Relaxed structures from a DFT study of the gas-phase protolysis W(CH3)6 + HI → W(CH3)5I + CH4

They can include metastable forms and fragments. Learned potentials proposed many of the starting structures.

A free molecule (5 C, 15 H, 1 I and 1 W atoms, singlet), relaxed in ωB97X-D3(BJ):
22
pbc="F F F"
W -0.029 0.277 0.363
C 0.768 -1.065 1.799
H 1.319 -0.451 2.53
H 1.486 -1.725 1.286
H 0.035 -1.679 2.34
C 1.825 1.286 0.113
H 2.238 1.422 1.126
H 2.548 0.722 -0.495
H 1.683 2.284 -0.327
C -2.012 0.803 -0.308
H -1.999 1.889 -0.503
H -2.337 0.28 -1.215
H -2.738 0.615 0.499
C 0.284 0.256 -1.777
H 0.526 1.278 -2.112
H -0.544 -0.13 -2.383
H 1.169 -0.377 -1.962
C -0.781 -1.651 -0.273
H 0.037 -2.384 -0.349
H -1.354 -1.667 -1.206
H -1.444 -1.968 0.552
I -0.68 1.987 2.3
